Task: estimate the mBJ result for Mn substituting for Si (next to 3 Ge and 1 Si) in SiGe [Cm] (1 in 18).
Answer: cell spin magnetic moment 3 Bohr magnetons and highest spin magnetic moment among all atomic sites 3.235 Bohr magnetons

Task: estimate the r2SCAN result for a neutral Zn monovacancy (site 3 of 3) in monoclinic Mg4CdZn3O8 [Pm] (32-atom simulation cell).
Answer: cell spin magnetic moment 2 Bohr magnetons and highest spin magnetic moment among all atomic sites 0.509 Bohr magnetons

Task: estimate the r2SCAN+D3(BJ) result for a Cd-on-Nb substitution in cubic double perovskite Sr2AlNbO6 (1 in every 4 substituted).
Answer: cell spin magnetic moment 3 Bohr magnetons and highest spin magnetic moment among all atomic sites 0.289 Bohr magnetons

Q: What does PBE0 give for a neutral Ga vacancy (site 1 of 4) in Ga3As2Sb [R3] (24-atom cell) (remark: doubtful)?
A: The cell spin magnetic moment is 0.250 Bohr magnetons and the highest spin magnetic moment among all atomic sites is 0.053 Bohr magnetons.

Task: estimate the HSE06 result for a Co-on-Fe substitution in tetragonal Fe2TlSe2 [I4/mmm] (1 in every 10 substituted).
Answer: cell spin magnetic moment 34 Bohr magnetons and highest spin magnetic moment among all atomic sites 3.423 Bohr magnetons

Q: What does r2SCAN+D3(BJ)-ATM give for a substitutional Mo dopant (site 2 of 2) in 4H-Ge [P63/mmc] (1 in every 32 substituted)?
A: The cell spin magnetic moment is 2 Bohr magnetons and the highest spin magnetic moment among all atomic sites is 1.537 Bohr magnetons.

Task: estimate the LDA result for Li substituting for Cd in CdP2 [Pna21] (1 in 8) (remark: doubtful).
Answer: cell spin magnetic moment 0.000 Bohr magnetons and highest spin magnetic moment among all atomic sites 0.000 Bohr magnetons

Task: estimate the PBEsol result for a Te-on-As substitution in a sheet of AsP3 (1 in every 12 substituted).
Answer: cell spin magnetic moment 1 Bohr magnetons and highest spin magnetic moment among all atomic sites 0.260 Bohr magnetons